Within ωB97X-D3(BJ), the reactant complex of the gas-phase reaction MoOF4 + Si(OH)3(Si(OH)3) → MoO(Si(OH)3)F3 + SiF(OH)3 (singlet; second reactant: a molecular model of an oxygen vacancy, which is an Si-Si bond; surface modeled: silica) is found to have an interatomic distance R(Mo-F) for the bond cleaved during the reaction of 1.86 Å, a Mayer bond order of the reaction's scissile Mo–F bond of 0.86, a Si–Si distance (breaking bond) of 2.33 Å, a Mayer bond order of the silicon–silicon bond that breaks during the reaction of 0.87, a distance between the Mo and Si atoms that become bonded in the reaction of 3.62 Å and a Mayer bond order (MBO) of the Mo–Si bond created during the reaction of 0.00.

Within PBEsol ΔSCF on HSE06 geometries, a Ge atom (bonded to 4 O at 1.75 to 1.76 Å; 4.2 Å into the amorphous GeO2 from the interface) in a stack of model of the nitrided Ge(001)–GeO2 interface (remark: atoms' shifts narrowly missed their lab check; one small model of the interface; a final state kept from drawing electrons into an empty level; includes this model's interface dipole) is found to have a Ge 2p BE shift (reference: mean Ge⁰ peak position inside the Ge layer) of 2.23 eV, a Ge 2p binding-energy shift in the initial-state approximation, referenced to the mean line inside the germanium of 0.42 eV and a final-state (relaxation) component of the Ge 2p chemical shift referenced to the mean peak position inside the germanium of 1.81 eV.

Tetrakis(dimethylamido)hafnium adsorbed on a full inhibitor layer of chlorotrimethylsilane (bound by SiMe3Cl + H* → SiC3H9* + HCl; 2.5 per nm²) on amorphous HfO2 with 6.7 OH/nm² (1.19 nm² supercell, gas pressure 10 Pa) was studied in transition-state theory on HSE06-D3(BJ)//r2SCAN+rVV10 (remark: not checked against measurements; one patch of a glass that a learned potential made; with estimated vibrations), where its log10 θ_mol,eq (fractional, non-reactive) at 250 °C equals -6.2.

Within r2SCAN+rVV10//rev-vdW-DF2, the reaction cyclo[C(CH2CH3)(SiH3)CHCHCHCH]* → cyclo[C(CH2CH3)(SiH2)CHCHCHCH]* + H* on Si-terminated CoSi2(111) (remark: the same calculation in rev-vdW-DF2 missed its lab check) is found to have an activation barrier relative to the adsorbed reactant of 0.05 eV and a TS energy vs. gas-phase reactant of -0.58 eV.

Within HSE06, interstitial H near the interface of Si3N4 on the polar faces of Al0.25Ga0.75N (5.4 Å into the amorphous Si3N4 from interface 2, the N face, (000-1), of Al0.25Ga0.75N against Si3N4, bonded to 1 N at charge +1, bonded to 1 Si at charge -1) (remark: one site in one model) is found to have a net magnetic moment (spin only) in charge state +1 of 0.00 μ_B, a minimum bond length at the H atom (H–N bond), charge state +1 of 1 Å and a q_IAO(H), charge state +1 of 0.29 e.

the reaction Ge(NH2)3(g) + e⁻ → Ge(NH2)2(g) + NH2⁺(g) + 2e⁻ was studied in r2SCAN-D4//ωB97X-D3(BJ) (remark: not checked against measurements), where its 0 K thermochemical limit for the reaction equals 12.57 eV.

Within LDA, α-PbO2-type TiO2 with 2 Ga substituted for Ti and 1 O vacancy per 16 formula units (most stable arrangement identified, cell fully relaxed at 0 GPa) (remark: the same calculation in r2SCAN+rVV10 missed its lab check; these methods wrongly put other TiO2 phases below rutile; the α-PbO2-type cell's phonons weren't tested) is found to have an energy relative to rutile of 4.8 meV per formula unit.

the gas-phase reaction Mg(NiPr2)2 → Mg(NHiPr)(NiPr2) + propene was studied in ωB97M-V//PBE0-D3(BJ) (remark: not checked against measurements), where its reaction enthalpy change, ΔH_rxn (298 K) equals 78.0 kJ/mol, its reaction Gibbs energy, Δ_rG, at T = 298 K and p = 1 bar equals 18 kJ/mol, its reaction Gibbs energy, Δ_rG, at T = 500 K and p = 1 bar equals -24 kJ/mol and its reaction Gibbs energy, Δ_rG, at T = 700 K and p = 1 bar equals -66 kJ/mol.